Simulation summary

Q: What does r2SCAN give for the $\mathrm{Sc_{Si}}$-$\mathrm{F_{i}}$ complex in 4H-silicon carbide (4H polytype, charge state -2, point group Cs)?
A: The mean separation of the defect's fluorine atom from 2 neighbouring silicon atoms is 1.898 angstrom and the total magnetic moment (spin contribution) is 0 μB.